DFT results

| Compound | Space group | System | Theory | Remark | Result |
|---|---|---|---|---|---|
| Al3Ga2As5 | Cm, monoclinic | - | PET-OMAD-S (machine-learned potential) | - | K_0 66 GPa |
| Si3C | R3, rhombohedral | boron atom occupying a carbon lattice site (site 3 of 3), substituted fraction x = 1/12 | MS2 | doubtful: the moment doesn't fit the electron count, so bands are partly filled on this k-mesh | cell spin magnetic moment 0.500 μB; max. atomic spin moment m_s 0.038 μB |
| LuRa2SbO6 | Fm-3m, cubic | neutral oxygen monovacancy, 30 atoms per supercell, pure elements as reference | HSE06 | doubtful: it includes the strain energy of another functional's geometry | defect formation energy 4.7 eV |
| BiTa3K4O12 | Im-3m, cubic | neutral potassium monovacancy, simulation box of 40 atoms | r2SCAN | - | average nearest-neighbor outward relaxation at the defect site 0.036 Å; maximum host-atom displacement Δr_max 0.042 Å |